compound	space group	theory	formation energy [eV/atom]	observed
Hf2In3Cu6LiO12	P-31m, no. 162	r2SCAN	-1.82	-
Ba3Mo2O8	C2/c	r2SCAN+U	-2.65	-
InMn4Bi3O14	R32, no. 155	r2SCAN+U	-1.69	-
Al2BeSiN4	Pc, no. 7	r2SCAN	-1.50	-
Cu2V2O7	Pnma	r2SCAN+U	-1.77	-
ScLu2LaTe6	Cmc2_1, no. 36	r2SCAN	-1.55	-
AlSiO2N	Pca2_1, no. 29	r2SCAN	-2.53	-
RhFe3	Fm-3m, no. 225	revTPSS	-0.01	-
V6Mg4N12Te	I-43m, no. 217	r2SCAN	-0.99	-
alpha-yttrium dicarbide	-	rev-vdW-DF2	-0.32	formation enthalpy = -26 kcal/mol (298.15 K)
Nb2MgO4	Pnnm, no. 58	r2SCAN+rVV10	-2.80	-
Tl2In2(PO4)2(SO4)	P212121	HSE06	-1.82	-